compound & symmetry & system & method & remark & result \\
\hline
molecular O2 interstitial defect in amorphous InGaO (In/Ga = 2/1) & - & at a site beside a void where it rests at charge 0 as a triplet O2 molecule, with O bonded to In at 2.33 Å, In at 2.52 Å, and O bonded to In at 2.64 Å, In at 2.65 Å, Fermi level at the conduction band minimum, against O2 gas & r²SCAN & a learned potential made the glass; not checked against measurements, and a related check on crystals missed; without dispersion; one site in one model & charged-state formation energy (q = -1) 0.80 eV; charged-state formation energy (q = -2) 0.23 eV \\
amorphous 2:1:3 indium-gallium-zinc oxide & - & O atom (bonded to 3 In and 1 Ga at 1.88 to 2.29 Å), defect-free, quenched sample 5 & HSE06 on r2SCAN geometries & such values missed their lab check; a learned potential made the glass; the sign means little, as η is near 1 & ¹⁷O quadrupole coupling C_Q (eQV_zz/h) -3.41 MHz \\
ordered Hf0.5Zr0.5O2 & #7 & pair made of F on the O site and Ga on the Hf site (FO–GaHf), polar orthorhombic phase, Hf and Zr in alternate (001) planes, charge +1, spin 1/2, on the O site with 2 Hf and 1 Zr at a mean 2.11 Å, about C1 symmetry, nucleus: Zr with 7 O at 2.02 to 2.37 Å, 2.37 Å from the atom with the most spin & r2SCAN on HSE06 geometries & a lower, rearranged state exists & ⁹¹Zr nuclear quadrupole coupling constant (NQCC) -42.8 MHz; atomic spin population (Voronoi partitioning) -0.010 electrons \\
BH3* → BH2* + H* on Mo(321) already carrying 7.2 × 10¹⁴ Br adatoms/cm² & - & 1.11 nm² cell & RPBE//rev-vdW-DF2 & - & reaction barrier measured from the adsorbed reactant 0.05 eV; transition-state energy relative to the separately adsorbed products 0.56 eV; ΔEa,app (covered − clean), with gas-phase reference states 0.62 eV \\
V2AlC & P63/mmc & Sb on C's site & PBEsol on r2SCAN geometries & not checked against measurements & defect formation energy of dissolved Sb, carbon chemical potential from diamond, Sb from its bulk 8.28 eV \\
initially bare Rh(100), after adsorbing 13.9 Br per nm² & - & reaction Br(g) → Br(surface), 1.15 nm² cell & r2SCAN+rVV10 & this method missed its lab check; a rebuilt layer, which a real surface needn't reach; its electronic state is in doubt & mean energy change of the reaction on going from zero to this coverage -2.67 eV \\
beta-Ga2O3 & C2/m & Fe on Ga's site next to Mg on Ga's site, charge 0, spin 2, on the Ga site with 6 O at a mean 2.00 Å and the Ga site with 6 O at a mean 2.00 Å, about C1 symmetry, nucleus: Ga with 6 O at 1.92 to 2.11 Å, 3.06 Å from the atom with the most spin & r2SCAN on HSE06 geometries & - & ⁶⁹Ga quadrupole coupling constant 13.5 MHz; atomic spin population (Voronoi partitioning) 0.004 electrons \\
bare Cu(100) & - & C atom (in C2H5; bonded to 2 H and C, and to 2 Cu of the surface) of the adsorbed product of the step ZnEt2 → ZnEt* + Et*, coverage 0.99 per nm² & r2SCAN ΔSCF on r2SCAN+rVV10 geometries & not checked against measurements; the product may have lower forms & C 1s CLS (reference: C bonded to 3 H and C in gas-phase Et2Zn, work function φ of the adsorbate-free surface added) -2.38 eV; initial-state part of the C 1s shift (relative to C bonded to 3 H and C in gaseous ZnEt2, after adding the adsorbate-free surface's work function) 1.21 eV; final-state (screening) part of the C 1s shift (relative to C bonded to 3 H and C in gaseous ZnEt2, after adding the adsorbate-free surface's work function) -3.59 eV \\
rhombohedral Bi2Se3 & R-3m & interstitial Ti & HSE06 & a lower state may be missing; spin-orbit coupling matters here, and is left out; less sure for a partly filled d or f shell; a charge may not be stable; this method missed its lab check & E(+4/+3) - E_VBM 0.11 eV; E_CBM - E(+4/+3) 0.73 eV \\
amorphous 2:1:2 indium-gallium-zinc oxide & - & Zn atom (bonded to 4 O; 3.02 Å from the defect) at interstitial H (charge -1; as a hydroxyl; nearest metals In at 2.7 Å, Zn at 2.7 Å, Zn at 2.7 Å, Ga at 2.9 Å and Zn at 3.0 Å) & LAK on r2SCAN geometries & such values missed their lab check; a learned potential made the glass; metals trap two of the electrons, and in HSE06 such forms are almost never as stable as charge +1; includes a lasting rearrangement of the glass & ⁶⁷Zn quadrupole coupling constant (C_Q) 21.3 MHz \\
adsorbate-free wurtzite-type ZnO(10-10) & - & N atom (in C6H14N; bonded to 2 C, and to 2 Zn of the surface) of the adsorbed product of the step SiH3* → SiH2* + H* (earlier: SiH3(NiPr2) dissociates at its bond to NiPr2), coverage 0.75 per nm² & PBEsol ΔSCF on r2SCAN+rVV10 geometries & its lab check passed, but had no case like this; the product may have lower forms & N 1s core-level binding energy (CLBE, from the surface's pre-adsorption vacuum level, aligned to one measured peak) 402.84 eV \\
free-standing (010) slab of polar orthorhombic (Pca21) HfO2 with 6 cation layers & - & polar axis c, with 1 NH3 taken up on each face per 26 Å² cell & one-shot HSE06 on r2SCAN+rVV10 orbitals and geometries & not checked against measurements; sensitive to the arrangement of H; the k-mesh can miss a band edge & electron affinity from the bulk CBM, averaged over both surfaces 0.20 eV \\
S-doped asymmetric Σ75 (3 -4 0)/(2 -11 10) grain boundary (52.2°) in CsCl-type RuAl & - & lowest arrangement found, 3.0 solute atoms per nm² & PBEsol & not checked against measurements; the solute changed the boundary's structure; counted from an added atom in the bulk, though it's lower there on a host's site & segregation energy from an interstitial site in bulk RuAl (negative if bound) (mean per solute atom) -3.90 eV \\
shorted capacitor with a tetragonal BaTiO3 (001) ferroelectric layer (P4mm) on SrRuO3(001) with SrO termination and under Ir(001) & - & 17 cation planes thick, ending in TiO2, cubic perovskite SrRuO3 and fcc Ir strained to fit the film, abrupt single-domain model, polarized away from the top interface, planes counted from the interface that the polarization points away from & r2SCAN+rVV10 & not checked against measurements & average cation Bader charge in cation layer 1 2.13 e; average cation Bader charge in cation layer 2 1.57 e; average cation Bader charge in cation layer 3 2.29 e; average cation Bader charge in cation layer 4 1.56 e; average cation Bader charge in cation layer 5 2.29 e; average cation Bader charge in cation layer 6 1.56 e \\
bare Ru(0001) & - & one impact of a neutral 25 eV Cl atom, incident along the normal, aimed at a point 0.1 Å from the highest Ru atom, on a line that passes 0.10 Å from Ru at the top and 1.48 Å from Ru 2.0 Å below the top, slab at 0 K, depths below the host's highest atom, negative above it & r2SCAN molecular dynamics & one trajectory, not a mean & net potential-energy increase ΔEp after 704 fs 4.06 eV \\
alpha-AlF3 (01-12), 6-fold coordinated site & - & reaction Al* + 3 F* + 3 CF3COOH(g) → Al vacancy + Al(CF3COO)3(g) + 3 HF(g) at a top Al atom (originally bonded to 6 F), 1.92 nm² cell & RPBE//r2SCAN+rVV10 & r2SCAN+rVV10 missed its lab check on which materials etch & overall energy of reaction per atom etched 3.79 eV \\
amorphous 1:1:4 indium-gallium-zinc oxide & - & O atom (bonded to 1 In and 3 Zn; 3.73 Å from the defect) at interstitial H (charge -1; as a hydroxyl; nearest metals Zn at 2.3 Å, Zn at 2.7 Å, Zn at 2.7 Å, Ga at 2.8 Å and In at 2.8 Å) & HSE06 on r2SCAN geometries & such values missed their lab check; a learned potential made the glass; metals trap two of the electrons, and in HSE06 such forms are almost never as stable as charge +1; includes a lasting rearrangement of the glass & ¹⁷O quadrupole coupling C_Q (eQV_zz/h) -2.96 MHz \\
SiH3CH3(ads) on the mixed Mo–Si termination of tetragonal MoSi2(110) & - & - & detailed balance with unit sticking on optB88-vdW//rev-vdW-DF2 & the same calculation in rev-vdW-DF2 missed its lab check on binding energies & common logarithm of the desorption rate coefficient k_des in s⁻¹ at 200 °C 3.0; common logarithm of the desorption rate coefficient k_des in s⁻¹ at 300 °C 5.3; common logarithm of the desorption rate coefficient k_des in s⁻¹ at 400 °C 6.8 \\
InGaZnO4 quenched into the amorphous state at 270 K ps⁻¹ & - & O atom (neighbours Ga at 1.87 Å (which has 5 O), Zn at 1.90 Å (4 O), In at 2.05 Å (6 O)), defect-free, quenched sample 5, rearranged to a lower form, 1 eV broadening, energy scale calibrated to ZnO's measured peak & r2SCAN with half a core hole & not checked against measurements; a learned potential made the glass & oxygen K-edge photoabsorption cross section at peak 1 of 3 1.12 Mb; X-ray absorption cross-section σ at the 2nd of 3 O K-edge peaks 0.94 Mb; O K-edge absorption cross section at the 3rd of 3 peaks 0.87 Mb \\
Pca2_1 Hf0.5Zr0.5O2(111) ferroelectric capacitor with Pt(111) electrodes under short-circuit boundary conditions & - & 6 cation planes thick, ordered alloy, fcc Pt strained to fit the film, abrupt single-domain model, polarization counted from cubic fluorite, with 1/2 O added for each outermost cation at its top interface, polarized away from the top interface & RPBE on r2SCAN+rVV10 geometries & not checked against measurements; an electrode reconstructed; an electrode reconstructed in the reference capacitor; includes any change in the interface's reconstruction & energy relative to the stoichiometric interface (O2 reference at 0 K, uncorrected) -0.30 eV per O added \\
zinc blende boron phosphide & - & Co interstitial (Co_i), charge +1, 2 unpaired electrons, no free-carrier scattering, 1e20 defects/cm³ & r2SCAN + T-matrix and Boltzmann transport & this method missed its lab check on dopants that give free carriers; leaves out scattering by the defect's spin or reorientation & phonon thermal conductivity degradation (T = 300 K) 62 %; additional thermal resistivity at 300 K 3.5 m K/kW \\
α-quartz silica & - & pair made of N on the O site and a Li interstitial (N_O–Li_i), charge -1, spin 1/2, about C1 symmetry, nucleus: O with 2 Si at 1.60 to 1.74 Å and 1 Li at 1.85 Å, 1.74 Å from the atom with the most spin & r2SCAN on HSE06 geometries & this charge is never the stable one & ¹⁷O CQ -4.60 MHz; atomic spin population (Voronoi partitioning) 0.117 electrons \\
pseudomorphic Al0.25Ga0.75N on GaN(0001) & - & N atom (bonded to 1 H at 1.00 Å and 3 Ga at 1.95 Å; bonded to the added H; 1.2 Å into the Al0.25Ga0.75N from the interface at the Ga face (0001) of GaN) at interstitial H (charge +1; 0.2 Å into the Al0.25Ga0.75N from the interface at the Ga face (0001) of GaN) in a stack & r2SCAN ΔSCF on HSE06 geometries & atoms' shifts narrowly missed their lab check; one small model of the interface; the alloy is an ordered stand-in & N 1s core-level shift relative to the same atom in the defect-free structure 1.26 eV \\
zinc blende Si0.5Ge0.5 & #216 & pair made of P on the Si site and a F interstitial (P_Si–F_i), an ordered alloy, charge 0, Cs symmetry, atom: the defect's F, with 1 Si as neighbours & r²SCAN & - & ωE (stiffest axis, all other atoms clamped) 319 1/cm; Einstein-oscillator wavenumber ν̃_E for one atom vibrating along its second-stiffest axis in an otherwise rigid lattice 254 1/cm; Einstein-oscillator wavenumber ν̃_E for one atom vibrating along its axis of smallest force constant in an otherwise rigid lattice 243 1/cm \\